DFT results

| crystal | space group | case | method | smallest-magnitude principal value of the ¹⁷O hyperfine tensor [MHz] | ¹⁷O HFC principal value Aii (second largest in magnitude) [MHz] | oxygen-17 hyperfine interaction tensor eigenvalue farthest from zero [MHz] | core correction A1c to the ¹⁷O Fermi-contact hyperfine coupling [MHz] |
|---|---|---|---|---|---|---|---|
| α-Al2O3 | R-3c | Cr on Al's site, charge +1, spin 1, about C1 symmetry, nucleus: O with 1 Cr at 1.84 Å and 3 Al at 1.89 to 2.04 Å, 1.84 Å from the atom with the most spin | DFT-HSE06 | -3.61 | 5.33 | 7.82 | -0.58 |
| monoclinic hafnium oxide | P21/c | Nb_Hf–Zr_Hf, charge 0, spin 1/2, about C1 symmetry, nucleus: O with 1 Nb at 2.04 Å, 1 Zr at 2.04 Å and 1 Hf at 2.14 Å, 2.04 Å from the atom with the most spin | DFT-HSE06 | -4.58 | 6.57 | 7.23 | 1.23 |
| monoclinic gallium oxide | - | Mg_Ga–Mg_Ga, charge 0, spin 1, on the Ga site with 4 O at a mean 1.84 Å and the Ga site with 6 O at a mean 2.00 Å, about C1 symmetry, nucleus: O with 1 Ga at 1.88 Å and 2 Mg at 1.97 to 2.08 Å, with the most spin | DFT-HSE06 | 31.7 | 32.9 | -149 | 51.3 |